First-principles data

Calculations on Ga3AsS3 (space group Cc) with r2SCAN+rVV10 yield a bulk modulus of 45 GPa.
Calculations on SrPtO3 (space group R-3) with r2SCAN yield a bulk modulus of 134 GPa.
Calculations on Ni2GeO4 (nickel germanate) (space group Fd-3m) with r2SCAN+U yield a bulk modulus of 208 GPa. Measurements on it find a bulk modulus of 203 GPa.
Calculations on TlGa3(BO3)4 (space group P21/c) with r2SCAN+rVV10 yield a bulk modulus of 194 GPa.
With r2SCAN+rVV10, we obtain for Hg2GeTe4 (space group I-4) a bulk modulus of 33 GPa.
With r2SCAN, we obtain for Ba2MnWO8 (space group I-4) a bulk modulus of 66 GPa.
With PBEsol, we obtain for TiInB (space group P-6m2) a bulk modulus of 129 GPa.
Calculations on Ti22WO48 (space group P2/m) with r2SCAN+U yield a bulk modulus of 215 GPa.
Calculations on Ti4SnSb3 (space group P63/mmc) with r2SCAN yield a bulk modulus of 95 GPa.
Calculations on MgZnBeTe3 (space group Cc) with r2SCAN+rVV10 yield a bulk modulus of 49 GPa.
Calculations on Be2GaAlAs2Te2 (space group Pm) with r2SCAN+rVV10 yield a bulk modulus of 67 GPa.
Calculations on Mg8Hg3MoSbTe11 (space group P1) with r2SCAN+rVV10 yield a bulk modulus of 39 GPa.
With r2SCAN, we obtain for TlAl7W12O48 (space group P1) a bulk modulus of 36 GPa.
With r2SCAN, we obtain for Lu4Co7Ga (space group P-3m1) a bulk modulus of 115 GPa.
With r2SCAN, we obtain for Pb3O4 (red lead) (space group P21/c) a bulk modulus of 21 GPa.
With r2SCAN+rVV10, we obtain for Al3AsSe6 (space group P31m) a bulk modulus of 27 GPa.